## amorphous In-Ga oxide (In:Ga = 1:5), O atom (bonded to 1 In and 2 Ga; 2.99 Å from the defect) at an O vacancy holding two H (charge 0; as two H on metals; the missing O was bonded to 3 Ga; nearest metals Ga at 1.9 Å, Ga at 2.0 Å, Ga at 2.1 Å, Ga at 3.7 Å and Ga at 3.9 Å)
HSE06 on r2SCAN geometries results
remark: such values missed their lab check; a learned potential made the glass
quadrupole coupling C_Q of ¹⁷O: 5.61 MHz

## amorphous ternary oxide containing indium and gallium in a mole ratio of 1 to 1, O atom (bonded to 3 Ga; 2.35 Å from the defect) at an O vacancy holding two H (charge 0; as two H on metals; the missing O was bonded to 2 In and 2 Ga; nearest metals Ga at 2.2 Å, Ga at 2.2 Å, In at 2.3 Å, In at 2.8 Å and In at 3.4 Å)
LAK on r2SCAN geometries results
remark: such values missed their lab check; a learned potential made the glass
quadrupole coupling C_Q of ¹⁷O: 5.64 MHz

## non-crystalline In–Ga–Zn oxide with [In]:[Ga]:[Zn] = 5:1:6, O atom (bonded to 2 In and 2 Zn; 3.62 Å from the defect) at an O vacancy (charge +2; the missing O was bonded to 2 In and 2 Zn; nearest metals Zn at 2.1 Å, In at 2.2 Å, In at 2.6 Å, Zn at 2.8 Å and Zn at 3.1 Å)
HSE06 on r2SCAN geometries results
remark: such values missed their lab check; a learned potential made the glass
quadrupole coupling C_Q of ¹⁷O: 2.11 MHz

## amorphous ternary oxide containing gallium and zinc in a mole ratio of 2 to 1, O atom (bonded to 2 Ga; 2.69 Å from the defect) at an O vacancy with one H 2.8 Å away (charge -1; as H on metal; the missing O was bonded to 2 Ga and 1 Zn; the metals nearest to the vacant site are Ga at 1.5 Å, Ga at 1.5 Å, Zn at 2.6 Å, Ga at 3.5 Å and Zn at 3.5 Å)
DFT (r2SCAN) results
remark: such values missed their lab check; a learned potential made the glass; metals trap two of the electrons; the sign means little, as η is near 1
quadrupole coupling C_Q of ¹⁷O: -5.24 MHz
field-gradient asymmetry η: 0.91

## amorphous In-Ga oxide (In:Ga = 3:1), O atom (bonded to 1 In and 2 Ga at 1.92 to 2.13 Å), defect-free, quenched sample 7
HSE06 on r2SCAN geometries results
remark: such values missed their lab check; a learned potential made the glass
quadrupole coupling C_Q of ¹⁷O: 2.84 MHz

## non-crystalline In–Ga–Zn oxide with [In]:[Ga]:[Zn] = 2:1:2, O atom (bonded to 2 In and 2 Zn; 3.78 Å from the defect) at interstitial H (charge -1; as a hydroxyl; nearest metals In at 2.6 Å, In at 2.6 Å, Zn at 2.8 Å, In at 2.9 Å and Zn at 3.1 Å)
DFT (r2SCAN) results
remark: such values missed their lab check; a learned potential made the glass; it may ionize in a larger cell; metals trap two of the electrons, and in HSE06 such forms are almost never as stable as charge +1
quadrupole coupling C_Q of ¹⁷O: 1.66 MHz
field-gradient asymmetry η: 0.49

## a-Ga2O3, O atom (bonded to 3 Ga; 2.70 Å from the defect) at an O vacancy holding one H (charge +1; as H on metal; the missing O was bonded to 3 Ga; nearest metals Ga at 1.9 Å, Ga at 2.0 Å, Ga at 2.4 Å, Ga at 2.8 Å and Ga at 3.6 Å)
LAK on r2SCAN geometries results
remark: such values missed their lab check; a learned potential made the glass
quadrupole coupling C_Q of ¹⁷O: 5.73 MHz

## amorphous ternary oxide containing indium and zinc in a mole ratio of 5 to 1, O atom (bonded to 2 In and 2 Zn at 1.94 to 2.24 Å), defect-free quenched configuration #7
HSE06 on r2SCAN geometries results
remark: such values missed their lab check; a learned potential made the glass
quadrupole coupling C_Q of ¹⁷O: -1.91 MHz